Computed values

MACE-MPA-0 (machine-learned potential) predicts that YPdAg4 (R3m) (remark: without LO-TO splitting) has a highest Γ-point phonon frequency of 240 1/cm.
PET-OMat-S (machine-learned potential) gives ordered Zr0.5Ti0.5Mn2 (F-43m) (remark: without LO-TO splitting) a highest Γ-point phonon frequency of 334 1/cm.
rVV10 gives TiMoS3Te (P3m1) (remark: without LO-TO splitting) a highest Γ-point phonon frequency of 377 1/cm.
PET-MAD-S 1.6+D3(BJ) (machine-learned potential) gives ordered Rb0.8Li0.2H (R-3m) (remark: without LO-TO splitting) a highest Γ-point phonon frequency of 851 1/cm.